Computed values

ScSe₂S in Cmcm by r²SCAN, for the best-conducting or the mean polarisation → first plasmon energy E_p (best-conducting or mean polarisation) 19.67 eV
SnSbSF₃ in P1, gap: HSE06, wavelength: 589, thickness: 500 by r²SCAN with spin-orbit coupling, by independent particles and with the shift to HSE06's gap, at 589 nm → real part of the refractive index at 589 nm including spin-orbit effects (provided the direct gap exceeds the photon energy) 2.17, SOC-included birefringence at 589 nm (if the photon energy is less than the direct gap) 0.225